{"formula": "anatase (TiO2)", "case": "iron substituting for titanium (Fe(Ti)), charge -1, spin 5/2, about D2d symmetry, nucleus: O with 2 Ti at 1.88 to 1.95 Å and 1 Fe at 1.98 Å, 1.98 Å from the atom with the most spin, mean of 4 alike", "xc": "hybrid DFT (HSE06)", "net p spin on the atom (in its PAW sphere) [electrons]": 0.071}
{"formula": "polar orthorhombic (Pca21) ZrO2 with Ti on 6.25% of the cation sites", "case": "(111) film at +3% biaxial strain, one quasi-random Zr30Ti2O64 cell, single domain, axis 1 the long one and 3 along the polarization as counted from fluorite", "xc": "r²SCAN+rVV10", "remark": "the polar phase is strongly distorted", "clamped-ion piezoelectric constant e33 [C/m²]": 0.55, "internal-strain part of the piezoelectric constant e33 [C/m²]": -3.43, "clamped-ion elastic constant C33 [GPa]": 419}
{"formula": "(CH3)3CNH2 on Ru(0001)", "xc": "r²SCAN+rVV10//rev-vdW-DF2", "remark": "the same calculation in rev-vdW-DF2 missed its lab check on binding energies", "harmonic free energy of adsorption at 10 Pa (200 °C) [eV]": -0.36, "harmonic free energy of adsorption at 10 Pa (300 °C) [eV]": -0.10, "harmonic free energy of adsorption at 10 Pa (400 °C) [eV]": 0.16}
{"formula": "half-monolayer (2×1) phase of O in triply coordinated sites on Mo(110)", "case": "C atom (in C11H13Hf; bonded to 3 H and Hf) of reacted HfCp2Me2 (split into C11H13Hf (on O) and CH3 (on Mo)), surface coverage 0.89 nm⁻²", "xc": "RPBE ΔSCF on r²SCAN+rVV10 geometries", "remark": "its lab check passed, but had no case like this; other products may be lower", "core-level C 1s binding energy (from the Fermi level, calibrated to one measured line) [eV]": 282.78}
{"formula": "single Co adatom on Si(111), with one CH3 on each top Si atom", "case": "unreacted adsorbed state", "xc": "r²SCAN+rVV10", "remark": "this method missed its lab check; an atom lies within the surface", "binding energy against the free atom (positive if bound) [eV]": 3.12}
{"formula": "a-InGaZnO4 cooled at a rate of 270 × 10¹² K/s", "case": "O atom (bonded to 1 In and 3 Zn; 2.86 Å from the defect) at an O vacancy holding one H (charge +1; as H on metal; the missing O was bonded to 2 In and 2 Zn; nearest metals Zn at 2.0 Å, Zn at 2.0 Å, In at 2.1 Å, Zn at 3.2 Å and Ga at 3.3 Å)", "xc": "DFT (r2SCAN)", "remark": "not checked against measurements; a learned potential made the glass; includes a lasting rearrangement of the glass; without the cell's charged background, about 0.2 eV higher per unit of positive charge; with the core hole its sign may differ", "initial-state O 1s binding-energy shift (relative to its element's mean in the defect-free film) [eV]": -0.27, "initial-state O 1s binding-energy shift (relative to the same atom without the defect) [eV]": 0.02}
{"formula": "gaseous MoO(NMe2)2⁺", "case": "doublet, cation of: bis(dimethylamido)oxomolybdenum", "xc": "ωB97X-D3(BJ)", "Mo-O distance [Å]": 1.645, "Mo-N distance (center to ligand) [Å]": 1.880, "N-Mo-N angle [degrees]": 128, "N-Mo-O angle [degrees]": 116}
{"formula": "the gas-phase dissociation GeH2Br2 → GeHBr2 + H", "xc": "r²SCAN-D4//ωB97X-D3(BJ)", "remark": "not checked against measurements", "bond dissociation energy at 0 K [eV]": 3.17}
{"formula": "beta-Si3N4 (0001) with 6.0 OH and 6.0 NH groups per nm²", "case": "reaction Ru(cymene)(chd) → Ru(cymene)* + chd (Ru(cymene)(chd) = (1,3-cyclohexadiene)(p-cymene)ruthenium), 1.50 nm² of surface per supercell", "xc": "rev-vdW-DF2//r²SCAN+rVV10", "remark": "r2SCAN+rVV10 missed its lab check on barriers; a lower path may exist; from a constrained structure, not a true saddle; the slab has a lower form", "activation barrier (from the adsorbed state) [eV]": 3.33, "transition-state energy (relative to the separated reactants) [eV]": 2.62}
{"formula": "clean (111) facet of Cu", "case": "reaction HfCl4 → HfCl3* + Cl* at a full inhibitor layer of butylphosphonic acid (bound by BuPO3H2 → PC4H10O3* + ½ H2; 5.4 per nm²), 1.48 nm² surface unit cell, gas-phase pressure of 10 Pa", "xc": "transition-state theory on r²SCAN+rVV10", "remark": "not checked against measurements; from a constrained structure, not a true saddle; the final products' energy is unknown; the inhibitors move aside, over an unknown barrier; the top may be a constrained point on the way into the layer; with estimated vibrations", "log10 of the net rate per site in s⁻¹, ignoring competing reactions (150 °C)": -30.6, "log10 of the net rate per site in s⁻¹, ignoring competing reactions (250 °C)": -24.6, "log10 of the net rate per site in s⁻¹, ignoring competing reactions (350 °C)": -20.6}
{"formula": "amorphous SiO2 of low density", "case": "one CO2 molecule, at one cell's bottleneck, centred 3.01 Å from the nearest atom of the undisturbed glass, closest contact C to O 3.00 Å, at the transition state", "xc": "r²SCAN+rVV10", "remark": "the glass is a bond-switching model; what the saddle joins is unconfirmed; a lower path may be missing; the top is approximate, as no saddle converged", "Bader charge of the molecule [e]": -0.01, "longest bond length in the molecule [Å]": 1.169, "largest displacement of an atom of the glass [Å]": 0.03, "strain energy of the glass [eV]": 0.00}
{"formula": "gaseous TaCl3(OtBu)", "case": "name: (tert-butoxo)trichlorotantalum", "xc": "ωB97M-V//ωB97X-D3(BJ)", "remark": "not checked against measurements", "vertical ionization energy [eV]": 7.15, "adiabatic ionization energy [eV]": 6.26, "vertical electron affinity [eV]": 0.81}
{"formula": "hydroxylated α-Al2O3(0001), with 15.3 bridging OH per nm²", "case": "C atom (in C6H16HfN2; bonded to 2 H, N and C; C-N 1.45 Å, C-C 1.52 Å) of the adsorbed product of the step O-H* + O-Hf(NEtMe)3* → (O)2Hf(NEtMe)2* + HNEtMe (earlier: Hf(NEtMe)4 binds at O-H and loses NEtMe as HNEtMe), coverage 0.73 per nm²", "xc": "PBEsol ΔSCF on r²SCAN+rVV10 geometries", "remark": "its lab check passed, but had no case like this; the product may have lower forms", "core-level C 1s binding energy (from the vacuum level of the adsorbate-free surface, calibrated to one measured line) [eV]": 289.68}
{"formula": "amorphous phase of In-Ga-Zn-O with 3:1:2 cation stoichiometry", "case": "O atom (bonded to 1 In, 1 Ga and 1 Zn; 3.53 Å from the defect) at interstitial H (charge +1; as a hydroxyl; nearest metals In at 2.5 Å, Zn at 2.5 Å, Zn at 2.5 Å, Ga at 2.7 Å and Ga at 3.0 Å)", "xc": "LAK on r²SCAN geometries", "remark": "such values missed their lab check; a learned potential made the glass", "quadrupole coupling C_Q of ¹⁷O [MHz]": 4.02}
{"formula": "bare monoclinic HfO2(001)", "case": "ordered monolayer of the alcohol C8H18O (R-OH → RO* + H*, R = octyl, H* on a surface anion)", "xc": "BEEF-vdW on rev-vdW-DF2 geometries", "remark": "not checked against measurements; a small difference, which magnifies errors", "reaction energy per added molecule (on going from 2.53 to 3.79 per nm², negative if favourable) [eV]": -1.7}
{"formula": "vacancy-compensated Mg-doped ZrO2 (monoclinic, P21/c) with 3.12% Mg on cation sites and 1.56% vacancies on O sites", "case": "in-plane lattice fixed to the polar phase's (001) plane at -1% biaxial strain, most stable orientation of this phase, one Zr31MgO63 special quasirandom structure", "xc": "r²SCAN+rVV10", "monoclinic angle [degrees]": 98.3, "volume per cation site [Å³]": 34.40, "mean in-plane stress (positive if tensile) [GPa]": -5.0}
{"formula": "HBr adsorbed on the clean β-Mo2N(001) surface", "case": "0.69 intact molecules per nm²", "xc": "r²SCAN+rVV10", "remark": "the surface is metastable, as it has a lower form; at best metastable, as a reacted form is lower in r2SCAN+rVV10", "net Bader charge on the adsorbate [e]": -0.04, "work function change on adsorption [eV]": -0.27}
{"formula": "pristine mixed-dimer-terminated GaP(001)-2×4", "case": "reaction AsH3(g) → AsH2* + H* (dissociative adsorption; AsH2 goes to the Ga atom and H to the P atom) at the two atoms of one dimer (bare Ga and bare P), slab model with a 2.36 nm² lateral cell", "xc": "RPBE//r²SCAN+rVV10", "remark": "r2SCAN+rVV10 missed its lab check on barriers", "activation barrier (from the adsorbed state) [eV]": 0.83, "transition-state energy (relative to the separated reactants) [eV]": 0.67, "reverse barrier [eV]": 1.39}
{"formula": "amorphous phase of In-Ga-Zn-O with 1:4:1 cation stoichiometry", "case": "Ga atom (bonded to 5 O; 3.83 Å from the defect) at interstitial H (charge -1; as a hydroxyl; nearest metals Ga at 2.4 Å, In at 2.4 Å, Ga at 2.6 Å, Ga at 2.7 Å and Ga at 3.3 Å)", "xc": "DFT (r2SCAN)", "remark": "not checked against measurements; a learned potential made the glass; metals trap two of the electrons, and in HSE06 such forms are almost never as stable as charge +1; includes a lasting rearrangement of the glass; without the cell's charged background, about 0.2 eV higher per unit of positive charge; with the core hole its sign may differ", "initial-state Ga 1s binding-energy shift (relative to its element's mean in the defect-free film) [eV]": -0.05, "initial-state Ga 1s binding-energy shift (relative to the same atom without the defect) [eV]": -0.24}
{"formula": "gaseous Rh(SiH3)(CO)⁻", "case": "doublet, anion of: carbonyl(silyl)rhodium", "xc": "ωB97X-D3(BJ)", "zero-point energy [eV]": 0.827, "highest harmonic wavenumber [cm-1]": 2060}
{"formula": "rocksalt MgO with 1 Mg replaced by Ca in a supercell of 16 formula units", "case": "stress-free, space group Im-3m, pseudocubic axes a ≤ b ≤ c", "xc": "DFT-LDA", "remark": "the same calculation in PBEsol on the r2SCAN+rVV10 structure missed its lab check", "optical permittivity along a": 3.19, "optical permittivity along b": 3.19, "optical permittivity along c": 3.19}
{"formula": "MoP", "sg": "P-6m2", "case": "free-standing 0.92 nm diameter [10-10] nanowire, 26 atoms per repeat, as Mo13P13", "xc": "RPBE on rescaled r²SCAN geometries", "remark": "functionals differ widely on its moments", "density of states at the Fermi level [states/(eV atom)]": 0.674}
{"formula": "the gas-phase dissociation Au(PF3)⁺ → Au⁺ + PF3", "xc": "ωB97M-V//ωB97X-D3(BJ)", "remark": "not checked against measurements; unsure, as CCSD(T) disagrees", "dissociation energy at 0 K [eV]": 2.41}
{"formula": "dissociative ionization of gaseous OsI2 into OsI + I⁺ + 2 e⁻ by electron impact", "xc": "CCSD(T)//ωB97X-D3(BJ)", "remark": "not checked against measurements; includes a large, rough spin-orbit shift", "thermochemical threshold energy at 0 K [eV]": 13.26}